DFT results

When the isolated neutral C–W diatomic system (lowest state found, impact parameter b = 0, vs. Ecm) is calculated with scalar-relativistic Hartree-Fock (remark: not checked against measurements), the minimum approach distance at an energy of 300 eV is 0.642 Å, the minimum approach distance at an energy of 1000 eV is 0.4394 Å and the minimum approach distance at an energy of 3000 eV is 0.2917 Å.